First-principles data

Q: What does r2SCAN meta-GGA give for an O atom (bonded to 3 Ga at 1.81 to 2.01 Å) in amorphous In-Ga-Zn oxide (In:Ga:Zn = 1:2:1) (defect-free, quenched sample 5) (remark: such values missed their lab check; a learned potential made the glass)?
A: The quadrupole coupling C_Q of ¹⁷O is 5.37 MHz and the field-gradient asymmetry η is 0.84.

Q: What does HSE06 on r2SCAN geometries give for an O atom (bonded to 2 In and 1 Ga at 1.89 to 2.18 Å) in non-crystalline In-Ga oxide of metal composition In:Ga = 2:1 (melt-quench model no. 7, without defects) (remark: such values missed their lab check; a learned potential made the glass)?
A: The quadrupole coupling C_Q of ¹⁷O is 3.58 MHz.

Q: What does HSE06 on r2SCAN geometries give for an O atom (bonded to 3 In; 3.22 Å from the defect) at an O vacancy (charge +2; the missing O was bonded to 1 In and 2 Zn; nearest metals Zn at 2.0 Å, Zn at 2.1 Å, In at 2.3 Å, Zn at 3.2 Å and In at 3.6 Å) in amorphous In-Zn oxide (In:Zn = 5:1) (remark: such values missed their lab check; a learned potential made the glass)?
A: The quadrupole coupling C_Q of ¹⁷O is 3.66 MHz.

Task: estimate the LAK on r2SCAN geometries result for an O atom (bonded to 3 Ga; 3.94 Å from the defect) at interstitial H (charge -1; as a hydroxyl; nearest metals Ga at 2.3 Å, Ga at 2.4 Å, Ga at 2.6 Å, Ga at 2.7 Å and Ga at 2.8 Å) in amorphous InGaZnO_x (In/Ga/Zn molar ratio 1/4/1) (remark: such values missed their lab check; a learned potential made the glass; metals trap two of the electrons, and in HSE06 such forms are almost never as stable as charge +1; includes a lasting rearrangement of the glass).
Answer: quadrupole coupling C_Q of ¹⁷O 5.26 MHz

Q: What does r2SCAN meta-GGA give for an O atom (bonded to 3 In; 2.93 Å from the defect) at two interstitial H from a split H2 (charge 0; as one H on metal and a hydroxyl; the metals nearest to either H are Zn at 1.6 Å, Zn at 1.7 Å, In at 2.6 Å, Zn at 2.6 Å and In at 2.6 Å) in amorphous In-Zn oxide (In:Zn = 2:1) (remark: such values missed their lab check; a learned potential made the glass)?
A: The quadrupole coupling C_Q of ¹⁷O is -3.06 MHz and the field-gradient asymmetry η is 0.65.

Task: estimate the LAK on r2SCAN geometries result for an O atom (bonded to 3 In and 1 Ga; 3.97 Å from the defect) at an O vacancy (charge +2; the missing O was bonded to 2 In and 1 Ga; nearest metals Ga at 1.3 Å, In at 2.4 Å, In at 2.5 Å, Zn at 2.9 Å and In at 3.3 Å) in amorphous InGaZnO_x (In/Ga/Zn molar ratio 10/1/1) (remark: such values missed their lab check; a learned potential made the glass; includes a lasting rearrangement of the glass).
Answer: quadrupole coupling C_Q of ¹⁷O 1.84 MHz

Task: estimate the r2SCAN meta-GGA result for an O atom (bonded to 2 Ga; 2.90 Å from the defect) at an O vacancy holding one H (charge -1; as H on metal; the missing O was bonded to 1 In and 2 Ga; nearest metals Ga at 1.4 Å, Ga at 1.6 Å, In at 2.4 Å, Ga at 2.9 Å and Ga at 3.4 Å) in non-crystalline In-Ga oxide of metal composition In:Ga = 1:5 (remark: such values missed their lab check; a learned potential made the glass; metals trap two of the electrons, and in HSE06 such forms are almost never as stable as charge +1).
Answer: quadrupole coupling C_Q of ¹⁷O 4.13 MHz and field-gradient asymmetry η 0.71

Task: estimate the r2SCAN meta-GGA result for an O atom (bonded to 3 Ga at 1.84 to 1.93 Å) (the higher in coupling of 2 such) in amorphous-phase Ga2O3 (melt-quench model no. 7, without defects) (remark: such values missed their lab check; a learned potential made the glass).
Answer: quadrupole coupling C_Q of ¹⁷O 5.63 MHz and field-gradient asymmetry η 0.05

Q: What does r2SCAN meta-GGA give for an O atom (bonded to 2 In and 2 Ga; 2.23 Å from the defect) at an O vacancy holding one H (charge -1; as H on metal; the missing O was bonded to 1 In and 3 Ga; nearest metals Ga at 1.4 Å, Ga at 2.0 Å, Ga at 2.3 Å, In at 3.1 Å and Ga at 3.3 Å) in non-crystalline In-Ga oxide of metal composition In:Ga = 1:2 (remark: such values missed their lab check; a learned potential made the glass; metals trap two of the electrons, and in HSE06 such forms are almost never as stable as charge +1)?
A: The quadrupole coupling C_Q of ¹⁷O is 3.16 MHz and the field-gradient asymmetry η is 0.36.

Q: What does LAK on r2SCAN geometries give for an O atom (bonded to 1 Ga and 3 Zn; 3.63 Å from the defect) at an O vacancy with one H 3.9 Å away (charge -1; as H on metal; the missing O was bonded to 4 Zn; the metals nearest to the vacant site are Zn at 1.6 Å, Zn at 1.8 Å, Zn at 1.9 Å, Zn at 2.1 Å and Zn at 2.9 Å) in amorphous Ga-Zn oxide (Ga:Zn = 1:2) (remark: such values missed their lab check; a learned potential made the glass; it may ionize in a larger cell; metals trap two of the electrons, and in HSE06 such forms are almost never as stable as charge +1)?
A: The quadrupole coupling C_Q of ¹⁷O is 1.74 MHz.

Task: estimate the r2SCAN meta-GGA result for an O atom (bonded to 2 Ga and 1 Zn; 2.65 Å from the defect) at an O vacancy (charge +2; the missing O was bonded to 2 Ga and 2 Zn; nearest metals Ga at 2.2 Å, Zn at 2.4 Å, Ga at 2.4 Å, Zn at 2.7 Å and Zn at 2.8 Å) in non-crystalline Ga-Zn oxide of metal composition Ga:Zn = 2:1 (remark: such values missed their lab check; a learned potential made the glass).
Answer: quadrupole coupling C_Q of ¹⁷O 6.25 MHz and field-gradient asymmetry η 0.71

Q: What does LAK on r2SCAN geometries give for an O atom (bonded to 2 Ga and 2 Zn; 3.09 Å from the defect) at interstitial H (charge +1; as a hydroxyl; nearest metals In at 2.5 Å, In at 2.6 Å, In at 2.8 Å, In at 2.9 Å and Ga at 3.1 Å) in amorphous InGaZnO_x (In/Ga/Zn molar ratio 2/3/1) (remark: such values missed their lab check; a learned potential made the glass)?
A: The quadrupole coupling C_Q of ¹⁷O is 3.61 MHz.

Task: estimate the HSE06 on r2SCAN geometries result for an O atom (bonded to 1 Ga and 3 Zn; 2.74 Å from the defect) at an O vacancy with one H 2.9 Å away (charge -1; as H on metal; the missing O was bonded to 1 Ga and 2 Zn; the metals nearest to the vacant site are Ga at 1.5 Å, Zn at 1.7 Å, Zn at 1.8 Å, Zn at 2.7 Å and Ga at 3.3 Å) in amorphous InGaZnO_x (In/Ga/Zn molar ratio 1/3/6) (remark: such values missed their lab check; a learned potential made the glass; metals trap two of the electrons, and in HSE06 such forms are almost never as stable as charge +1).
Answer: quadrupole coupling C_Q of ¹⁷O 2.33 MHz

Q: What does r2SCAN meta-GGA give for an O atom (bonded to 1 In and 3 Zn at 2.01 to 2.10 Å) in amorphous In-Zn oxide (In:Zn = 1:3) (defect-free, quenched sample 6) (remark: such values missed their lab check; a learned potential made the glass; the sign means little, as η is near 1)?
A: The quadrupole coupling C_Q of ¹⁷O is 2.23 MHz and the field-gradient asymmetry η is 0.91.

Task: estimate the r2SCAN meta-GGA result for an O atom (bonded to 4 Zn; 3.22 Å from the defect) at an O vacancy (charge 0; the missing O was bonded to 4 Zn; nearest metals Zn at 1.3 Å, Zn at 1.7 Å, Zn at 1.8 Å, Zn at 2.9 Å and Zn at 3.5 Å) in amorphous Ga-Zn oxide (Ga:Zn = 1:5) (remark: such values missed their lab check; a learned potential made the glass).
Answer: quadrupole coupling C_Q of ¹⁷O -1.80 MHz and field-gradient asymmetry η 0.61

Task: estimate the r2SCAN meta-GGA result for an O atom (bonded to 4 Ga at 1.86 to 2.18 Å) in non-crystalline Ga-Zn oxide of metal composition Ga:Zn = 5:1 (melt-quench model no. 4, without defects) (remark: such values missed their lab check; a learned potential made the glass).
Answer: quadrupole coupling C_Q of ¹⁷O 3.28 MHz and field-gradient asymmetry η 0.57

Q: What does r2SCAN meta-GGA give for an O atom (bonded to 4 In at 2.11 to 2.25 Å) in amorphous In2O3 (defect-free, quenched sample 6) (remark: such values missed their lab check; a learned potential made the glass)?
A: The quadrupole coupling C_Q of ¹⁷O is 2.15 MHz and the field-gradient asymmetry η is 0.17.

Task: estimate the LAK on r2SCAN geometries result for an O atom (bonded to 2 In and 2 Ga; 2.95 Å from the defect) at interstitial H (charge -1; as a hydroxyl; nearest metals Ga at 2.3 Å, Ga at 2.4 Å, In at 2.8 Å, In at 3.0 Å and In at 3.1 Å) in non-crystalline In-Ga oxide of metal composition In:Ga = 3:1 (remark: such values missed their lab check; a learned potential made the glass; it may ionize in a larger cell; metals trap two of the electrons, and in HSE06 such forms are almost never as stable as charge +1; the sign means little, as η is near 1).
Answer: quadrupole coupling C_Q of ¹⁷O 2.07 MHz

Task: estimate the r2SCAN meta-GGA result for an O atom (bonded to 1 In, 1 Ga and 2 Zn; 2.80 Å from the defect) at an O vacancy with one H 2.2 Å away (charge -1; as H on metal; the missing O was bonded to 1 In, 1 Ga and 2 Zn; the metals nearest to the vacant site are Ga at 1.7 Å, Zn at 1.8 Å, Zn at 2.3 Å, In at 2.4 Å and Zn at 2.9 Å) in amorphous InGaZnO4 quenched at 3 K/ps (remark: such values missed their lab check; a learned potential made the glass; metals trap two of the electrons, and in HSE06 such forms are almost never as stable as charge +1).
Answer: quadrupole coupling C_Q of ¹⁷O 2.21 MHz and field-gradient asymmetry η 0.82

Task: estimate the LAK on r2SCAN geometries result for an O atom (bonded to 2 In and 2 Zn; 3.14 Å from the defect) at an O vacancy (charge +2; the missing O was bonded to 2 In and 2 Zn; nearest metals Zn at 2.2 Å, Zn at 2.2 Å, Ga at 2.7 Å, In at 2.8 Å and In at 2.9 Å) in amorphous InGaZnO_x (In/Ga/Zn molar ratio 1/1/4) (remark: such values missed their lab check; a learned potential made the glass; the sign means little, as η is near 1).
Answer: quadrupole coupling C_Q of ¹⁷O -3.12 MHz

Q: What does r2SCAN meta-GGA give for an O atom (bonded to 2 In and 2 Zn; 3.98 Å from the defect) at interstitial H (charge -1; as a hydroxyl; nearest metals In at 2.5 Å, In at 2.5 Å, Zn at 2.5 Å, In at 2.6 Å and In at 2.7 Å) in amorphous In-Ga-Zn oxide (In:Ga:Zn = 5:1:3) (remark: such values missed their lab check; a learned potential made the glass; it may ionize in a larger cell; metals trap two of the electrons, and in HSE06 such forms are almost never as stable as charge +1; includes a lasting rearrangement of the glass)?
A: The quadrupole coupling C_Q of ¹⁷O is 2.53 MHz and the field-gradient asymmetry η is 0.58.

Q: What does HSE06 on r2SCAN geometries give for an O atom (bonded to 1 In and 2 Ga; 2.93 Å from the defect) at an O vacancy (charge 0; the missing O was bonded to 1 In and 2 Ga; nearest metals Ga at 1.5 Å, Ga at 1.7 Å, In at 2.7 Å, Ga at 3.3 Å and Zn at 3.6 Å) in amorphous InGaZnO_x (In/Ga/Zn molar ratio 3/2/1) (remark: such values missed their lab check; a learned potential made the glass)?
A: The quadrupole coupling C_Q of ¹⁷O is 6.23 MHz.

Q: What does r2SCAN meta-GGA give for an O atom (bonded to 2 Ga and 1 Zn at 1.81 to 1.99 Å) in amorphous InGaZnO_x (In/Ga/Zn molar ratio 2/1/3) (melt-quench model no. 3, without defects) (remark: such values missed their lab check; a learned potential made the glass)?
A: The quadrupole coupling C_Q of ¹⁷O is 4.95 MHz and the field-gradient asymmetry η is 0.48.

Task: estimate the r2SCAN meta-GGA result for an O atom (bonded to 2 Ga and 1 Zn; 2.66 Å from the defect) at an O vacancy (charge +2; the missing O was bonded to 1 In and 2 Ga; nearest metals In at 2.2 Å, Ga at 2.4 Å, Ga at 2.8 Å, Ga at 2.9 Å and Zn at 3.0 Å) in amorphous In-Ga-Zn oxide (In:Ga:Zn = 1:3:2) (remark: such values missed their lab check; a learned potential made the glass).
Answer: quadrupole coupling C_Q of ¹⁷O 3.64 MHz and field-gradient asymmetry η 0.39

Q: What does r2SCAN meta-GGA give for an O atom (neighbours Ga at 1.92 Å (which has 5 O), Ga at 1.95 Å (3 O), In at 2.19 Å (6 O), In at 2.28 Å (6 O); 3.08 Å from the defect) at an O vacancy with one H 3.2 Å away (charge -1; as H on metal; the missing O was bonded to 2 In, 1 Ga and 1 Zn; the metals nearest to the vacant site are Ga at 1.5 Å, In at 1.9 Å, In at 2.1 Å, Ga at 3.7 Å and In at 3.8 Å) in amorphous InGaZnO_x (In/Ga/Zn molar ratio 4/1/1) (remark: such values missed their lab check; a learned potential made the glass; it may ionize in a larger cell; metals trap two of the electrons, and in HSE06 such forms are almost never as stable as charge +1; includes a lasting rearrangement of the glass)?
A: The quadrupole coupling C_Q of ¹⁷O is 2.53 MHz and the field-gradient asymmetry η is 0.70.

Task: estimate the HSE06 on r2SCAN geometries result for an O atom (bonded to 3 In and 1 Zn; 3.53 Å from the defect) at an O vacancy holding one H (charge +1; as H on metal; the missing O was bonded to 3 In and 1 Ga; nearest metals Ga at 1.9 Å, In at 2.2 Å, In at 2.3 Å, In at 2.7 Å and Zn at 3.0 Å) in amorphous In-Ga-Zn oxide (In:Ga:Zn = 3:1:2) (remark: such values missed their lab check; a learned potential made the glass).
Answer: quadrupole coupling C_Q of ¹⁷O -3.41 MHz

Task: estimate the HSE06 on r2SCAN geometries result for an O atom (bonded to 1 In and 3 Zn; 2.41 Å from the defect) at interstitial H (charge -1; as H on metal; nearest metals Zn at 1.6 Å, Zn at 1.6 Å, Zn at 2.6 Å, Zn at 2.7 Å and Zn at 2.9 Å) in non-crystalline In-Zn oxide of metal composition In:Zn = 1:5 (remark: such values missed their lab check; a learned potential made the glass; the structure isn't a minimum in HSE06; usually not the lowest form at this charge; includes a lasting rearrangement of the glass).
Answer: quadrupole coupling C_Q of ¹⁷O 5.77 MHz

Task: estimate the LAK on r2SCAN geometries result for an O atom (bonded to 2 In and 2 Zn; 3.09 Å from the defect) at an O vacancy holding one H (charge -1; as H on metal; the missing O was bonded to 1 In and 3 Zn; nearest metals Zn at 1.7 Å, In at 1.8 Å, Zn at 2.2 Å, Zn at 2.5 Å and Zn at 3.5 Å) in amorphous InGaZnO_x (In/Ga/Zn molar ratio 1/1/2) (remark: such values missed their lab check; a learned potential made the glass; it may ionize in a larger cell; metals trap two of the electrons, and in HSE06 such forms are almost never as stable as charge +1).
Answer: quadrupole coupling C_Q of ¹⁷O -2.55 MHz

Q: What does HSE06 on r2SCAN geometries give for an O atom (bonded to 1 In and 2 Zn; 3.80 Å from the defect) at interstitial H (charge +1; as a hydroxyl; nearest metals Zn at 2.4 Å, Zn at 2.4 Å, In at 2.6 Å, Ga at 2.7 Å and In at 2.9 Å) in amorphous InGaZnO_x (In/Ga/Zn molar ratio 5/1/6) (remark: such values missed their lab check; a learned potential made the glass)?
A: The quadrupole coupling C_Q of ¹⁷O is 5.08 MHz.

Task: estimate the r2SCAN meta-GGA result for an O atom (bonded to 3 In and 1 Ga; 3.07 Å from the defect) at an O vacancy holding one H (charge -1; as H on metal; the missing O was bonded to 2 In and 2 Ga; nearest metals Ga at 1.9 Å, In at 2.1 Å, In at 2.2 Å, Ga at 2.3 Å and Ga at 3.6 Å) in non-crystalline In-Ga oxide of metal composition In:Ga = 1:1 (remark: such values missed their lab check; a learned potential made the glass; metals trap two of the electrons, and in HSE06 such forms are almost never as stable as charge +1; the sign means little, as η is near 1).
Answer: quadrupole coupling C_Q of ¹⁷O 1.97 MHz and field-gradient asymmetry η 0.99

Task: estimate the HSE06 on r2SCAN geometries result for an O atom (bonded to 2 In and 1 Zn; to 3 In and 1 Zn without the defect; 1.78 Å from the defect) at interstitial H (charge +1; as a hydroxyl; nearest metals Zn at 2.5 Å, In at 2.7 Å, Zn at 2.7 Å, In at 2.8 Å and In at 3.5 Å) in amorphous In-Ga-Zn oxide (In:Ga:Zn = 2:1:2) (remark: such values missed their lab check; a learned potential made the glass; includes a lasting rearrangement of the glass).
Answer: quadrupole coupling C_Q of ¹⁷O -3.66 MHz

Q: What does r2SCAN meta-GGA give for an O atom (bonded to 1 In and 2 Zn; 3.40 Å from the defect) at an O vacancy with one H 4.2 Å away (charge +1; as H on metal; the missing O was bonded to 3 In and 1 Zn; the metals nearest to the vacant site are In at 2.0 Å, In at 2.3 Å, In at 2.5 Å, Zn at 2.6 Å and Zn at 2.6 Å) in non-crystalline In-Zn oxide of metal composition In:Zn = 1:1 (remark: such values missed their lab check; a learned potential made the glass)?
A: The quadrupole coupling C_Q of ¹⁷O is 3.26 MHz and the field-gradient asymmetry η is 0.19.